According to r2SCAN, Mg6Au5Sn (Immm) has a V/N of 18.3 Å^3/atom.